1. unsupported (110) slab of rutile TiO2 (space group P42/mnm) containing 6 cation layers, (2×1) surface supercell, unpassivated, 1 Ta_Ti + 1 N_O per 38 Å², dopants in the top cation layer: r²SCAN on r²SCAN+rVV10 geometries (remark: not checked against measurements) solution energy (taking up monoclinic TaON and giving off rutile TiO2) 0.264 eV per Ta, vacuum-level step change ΔΔE_vac (doped minus undoped, dopant side minus opposite side) -0.28 eV